Simulation summary

crystal, functional, C–C distance at the transition state (breaking bond) [Å], "imaginary frequency of the transition state (magnitude, rigid slab) [cm⁻¹]", net charge on the adsorbate at the saddle point (Bader partitioning) [e], ΔZPE‡ (forward) [eV]
ring cleavage of surface-bound cyclo[C(C)CCCHCHCH] to give the open-chain species CCCHCHCHCC* on Ru(10-15), rev-vdW-DF2, 2.03, 337, -1.40, -0.07